First-principles data

With r2SCAN+rVV10, we obtain for B1 Cs1 Se3 (P2_1/c, No. 14) a calculated smallest direct band-gap energy Eg,dir of 2.06 eV.
With r²SCAN, we obtain for C3 Sc6 Se2 (C2/m, No. 12) a crystal elongation from the Wulff construction of 1, a flatness of the Wulff construction of 1.174, a Wulff area fraction of the main facet family of 57 %, an average surface energy γ_avg of the Wulff particle of 0.96 J/m², a 5 nm particle formation energy of -1.032 eV atom⁻¹ and a sphericity of the equilibrium crystal shape of 0.84.
Calculations on PtIn32As7P24 (Cmm2) with r2SCAN+rVV10 yield a magnetic moment of 0.00 Bohr magnetons per atom.
Calculations on substitutional Cr on the Y site (Cr_Y) in Ir1 O6 Y3 (R-3, No. 148) with r2SCAN, against HSE06's band edges yield an acceptor ionization energy ΔEA from the valence band edge of 2.17 eV and an ionisation energy of the defect's deepest level with respect to the closer band edge of 1.68 eV.
With r²SCAN, we obtain for MgOsO4 (Cmmm) a ρ_calc of 7.12 g/cm^3, an E_hull (compound itself excluded from the hull) of 5 meV atom⁻¹ and a cohesive energy of 5.26 eV atom⁻¹.
Calculations on Nd1 S3 Tl3 (P2_1/m, No. 11) with r2SCAN+rVV10 yield a bulk elastic modulus of 22 GPa.
Calculations on Na3LiWO5 (P-1) with HSE yield a calculated smallest direct band-gap energy Eg,dir of 5.05 eV and a calculated band gap with SOC of 4.97 eV.
With HSE, we obtain for O7 P2 Pb2 (P-1, No. 2) a magnetic moment of 0.00 Bohr magnetons per atom.
Calculations on Cd1 Te5 Zn4 (I-4, No. 82) with r2SCAN+rVV10 yield an average volume per atom of 29.4 Å³ per atom.
Calculations on NaTlTe (P4/nmm) with r2SCAN+rVV10 yield a formation energy per atom of -0.69 eV atom⁻¹.
Calculations on Ni1 Si1 Y1 (Pnma, No. 62) with r²SCAN yield a shear modulus of 66 GPa and an elastic modulus of 167 GPa.
Calculations on Er2 Se4 Sr1 (P2/m, No. 10) with r2SCAN+rVV10 yield a shear modulus of 31 GPa and an elastic modulus of 75 GPa.
With r²SCAN, we obtain for CrBe4Al (P-3m1) a calculated energy band gap of 0.00 eV.
Calculations on a neutral C vacancy in V2AlC MAX phase (P63/mmc) with r²SCAN yield a vacancy-induced change in total magnetic moment of 0.00 Bohr magnetons.
Calculations on the (101) surface of SrRhPtSn2 (P4/nmm) with r²SCAN yield a work function of 3.18 eV.
With r2SCAN+rVV10, we obtain for the (100) facet of F5 Pd1 Sr1 (C2/c, No. 15) a depth of the conduction band minimum below the vacuum level in semilocal DFT of 6.41 eV and a semilocal IP of 7.58 eV.
Calculations on Ge1 Mo1 (P2_13, No. 198) with r2SCAN+rVV10 yield an average volume per atom of 15.2 Å³ per atom.
Calculations on SrSiO3 (P-1) with HSEsol yield a formation energy per atom of -3.19 eV atom⁻¹. Measurements on SrSiO3 (C2/c) find a formation enthalpy of -3.3868 eV/atom (298 K).
With HSE, we obtain for Li1 Na1 O2 Zn1 (C2/m, No. 12) a calculated energy band gap of 3.66 eV.
With r²SCAN, we obtain for a neutral vacancy on the Te sublattice (V_Te) in Si1 Te1 Y2 (R-3m, No. 166) a vacancy-induced change in total magnetic moment of 0.00 Bohr magnetons.
Calculations on Cu1 Ge1 In1 Se4 (I-4, No. 82) with r2SCAN+rVV10 yield a shear modulus of 20 GPa and an elastic modulus of 52 GPa.
With optB86b-vdW, we obtain for beta-GaS a magnetic moment of 0.00 Bohr magnetons per atom.
Calculations on a dilute Fe solute in Ru3Si (P4/mmm) with r²SCAN yield an enthalpy of solution of Fe of 0.00 eV, a dissolution energy of iron at saturation of 0.61 eV and a volume change per Fe solute atom of -0.1 Å^3.
Calculations on the (11-1) facet of O5 Sc2 Te1 (P2_1/c, No. 14) with r²SCAN yield a surface energy per unit area of 0.78 J/m².